Simulation summary

Task: estimate the r2SCAN+SOC result for a freestanding sheet of monoclinic TiSn₂S₂Se₄ (C2/m, no. 12) (1 layer).
Answer: E_vac − E_VBM 6.0 eV

Q: What does PET-OMat-S (machine-learned potential) give for a neutral vacant P site (next to 1 Ga and 3 In) in trigonal InGa₃P₂As₂ (P3m1, no. 156) (32-atom cell, from the pure elements)?
A: The formation energy is 2.0 eV.

Q: What does r2SCAN meta-GGA give for orthorhombic NbW (Amm2, no. 38)?
A: The mean atomic volume is 17 Å^3/atom.

Q: What does PET-OMat-S+D3(BJ) (machine-learned potential) give for a freestanding sheet of trigonal HfW₂O₈ (P3̄m1, no. 164) (3 layers)?
A: The energy of cleavage is 0.4 J/m².

Q: What does DFT (PBEsol) give for the (010) surface of monoclinic Ba₆NO₃F₂ (C2/m, no. 12) (5.9 Å film)?
A: The electronic DOS in a window of about ±0.2 eV centered on the Fermi energy is 0.369 states/eV per atom.

Task: estimate the DFT (PBEsol) result for a neutral V vacancy in TaV2Fe3 (P4/mmm) (24-atom cell) (remark: doubtful).
Answer: electronic DOS in a window of about ±0.4 eV centered on the Fermi energy 0.889 states/eV per atom

Task: estimate the r2SCAN meta-GGA result for a neutral vacant Sn site (site 1 of 3) in tetragonal Ca₂IrSn₈ (P4/mmm, no. 123) (33-atom cell).
Answer: electronic DOS in a window of about ±0.4 eV centered on the Fermi energy 0.394 states/eV per atom

Task: estimate the DFT (PBEsol) result for triclinic Be₂SiGePSbAs₂ (P1, no. 1).
Answer: ΔH_mix relative to Be₂Ge₂PSbAs₂ (P1) and Be₂Si₂PSbAs₂ (P1) -1.534 meV atom⁻¹

Q: What does r2SCAN meta-GGA give for Cr incorporated on the Co sublattice in monoclinic FeCo₂InN (P2/m, no. 10) (1 in 12)?
A: The unit-cell edge length a is 3.819 Å, the cell length b is 3.899 Å, the lattice constant c is 3.882 Å, the average distance from the impurity site to the 2 nearest atoms is 1.999 Å and the volume change per atom is 1.239 %.

Q: What does vdW-DF-cx give for Cu incorporated on the Zn sublattice in rhombohedral Cd₄ZnO₅ (R3m, no. 160) (1 in 4)?
A: The theoretical highest occupied to lowest unoccupied eigenvalue gap is 0.000 eV.

Task: estimate the HISS result for a freestanding sheet of rhombohedral Ga₂SnI₆ (R3, no. 146) (2 layers) (remark: doubtful).
Answer: conduction-band effective mass 0.66 mₑ

Task: estimate the PET-OMat-S (machine-learned potential) result for the (101̄1) surface of trigonal AsTe₂ (P3̄m1, no. 164) (15.0 Å film).
Answer: surface energy per unit area 0.2 J/m²

Q: What does HSE06 hybrid DFT give for the (100) surface of tetragonal ZrTiAs (I4/mmm, no. 139) (3.7 Å film)?
A: The electronic DOS in a window of about ±0.2 eV centered on the Fermi energy is 0.977 states/eV per atom.

Task: estimate the DFT (PBEsol) result for the (100) surface of MgRh2Ni (I-4m2) (7.5 Å film).
Answer: electronic DOS in a window of about ±0.2 eV centered on the Fermi energy 1.250 states/eV per atom

Q: What does r2SCAN+D3(BJ)-ATM give for the (100) surface of tetragonal KAgSe (P4/nmm, no. 129) (13.3 Å film)?
A: The electron affinity is 2.7 eV.

Task: estimate the DFT (PBEsol) result for WC-type NbN.
Answer: electronic DOS in a window of about ±0.4 eV centered on the Fermi energy 0.154 states/eV per atom

Task: estimate the DFT-LDA result for Se incorporated on the S sublattice in hexagonal CsSmS₂ (P6₃/mmc, no. 194) (25% Se).
Answer: electronic DOS in a window of about ±0.4 eV centered on the Fermi energy 1.252 states/eV per atom, spin polarization near E_F 79.32 %, total spin magnetic moment of the cell 10.01 μ_B and largest local magnetic moment (spin contribution) 5.628 μ_B

Q: What does r2SCAN meta-GGA give for Ag incorporated on the Mg sublattice in wolframite-type MgMoO₄ (1 in 4)?
A: The total spin magnetic moment of the cell is 1 μ_B and the largest local magnetic moment (spin contribution) is 0.463 μ_B.

Task: estimate the DFT (PBEsol) result for the (110) surface of Hg2CuTi-type Mn₂CoGa (8.0 Å film) (remark: doubtful).
Answer: electronic DOS in a window of about ±0.2 eV centered on the Fermi energy 0.948 states/eV per atom, spin polarization near E_F 33.39 % and largest local magnetic moment (spin contribution) 3.243 μ_B

Task: estimate the vdW-DF-C09 result for Li incorporated on the Mg sublattice in orthorhombic Sr₄Mg₃ (Cmmm, no. 65) (1 in 12) (remark: doubtful: it includes the strain energy of another functional's geometry).
Answer: energy of substitution 0.2 eV

Q: What does HSE06 hybrid DFT give for a slab cut parallel to the (110) plane of Co₂Pt (about 7 Å thick ({100} on the underlying cubic axes)) (remark: doubtful: the cells may be in different spin or electronic states, so their differences needn't come from the stated change)?
A: The magnetization M is 1.5 μB/atom.

Q: What does DFT (PBEsol) give for Heusler Ni₂MnSn?
A: The unit-cell edge length a is 5.962 Å, the calculated density is 9.123 g/cc, the mean nearest-neighbor separation is 2.582 Å and the minimum interatomic distance is 2.582 Å.
As measured, Ni2MnSn (Fm-3m) has a = 6.05 Å (L2_1 Heusler).

Task: estimate the r2SCAN meta-GGA result for a neutral vacant Ir site (next to 6 Al and 5 Cu) in trigonal Ir₂Cu₃Al₃ (P3m1, no. 156) (32-atom cell, from the pure elements).
Answer: formation energy 2.0 eV

Task: estimate the r2SCAN+SOC result for Sn substituting for Pt (next to 2 Cu and 10 Pt) in Pt7Cu (Fm-3m) (1 in 28) (remark: doubtful: it includes the strain energy of another functional's geometry).
Answer: energy of substitution -1.0 eV